DFT results

Calculations on an isolated Sb impurity in Co$_3$Ir (Pm$\bar{3}$m) with r2SCAN meta-GGA yield an enthalpy of solution of Sb of 0.58 eV, a solution energy of Sb at the solubility limit of 1.24 eV and a Sb solute misfit volume ΔV of 7.8 Å3.
With r2SCAN meta-GGA, we obtain for an isolated Sb impurity in TiFeGe$_2$ (Pbam) an enthalpy of solution of Sb of 0.62 eV, a solution energy of Sb at the solubility limit of 0.62 eV, a Sb solute misfit volume ΔV of 6.8 Å3 and an enthalpy of solution at saturation relative to that from the pure element of 0.00 eV.
With r2SCAN meta-GGA, we obtain for an isolated Sb impurity in orthorhombic MoGe$_2$ an enthalpy of solution of Sb of 0.37 eV, a solution energy of Sb at the solubility limit of 0.37 eV and a Sb solute misfit volume ΔV of 6.8 Å3.
Calculations on an isolated Sb impurity in ScHf$_4$N$_5$ (R$\bar{3}$m) with r2SCAN meta-GGA yield an enthalpy of solution of Sb of 5.24 eV, a solution energy of Sb at the solubility limit of 5.24 eV and a Sb solute misfit volume ΔV of 6.6 Å3.
Calculations on an isolated Sb impurity in Zr$_4$GaC$_3$ (P6$_3$/mmc) with r2SCAN meta-GGA yield an enthalpy of solution of Sb of -1.92 eV, a solution energy of Sb at the solubility limit of -0.83 eV and a Sb solute misfit volume ΔV of 4.1 Å3.
With r2SCAN meta-GGA, we obtain for an isolated Sb impurity in ordered Hf$_{0.75}$Ti$_{0.25}$N (R$\bar{3}$m) an enthalpy of solution of Sb of 5.51 eV, a solution energy of Sb at the solubility limit of 5.51 eV and a Sb solute misfit volume ΔV of 6.4 Å3.
Calculations on an isolated Sb impurity in Hf$_5$CN$_4$ (R$\bar{3}$m) with r2SCAN meta-GGA yield an enthalpy of solution of Sb of 4.71 eV, a solution energy of Sb at the solubility limit of 4.71 eV and a Sb solute misfit volume ΔV of 6.2 Å3.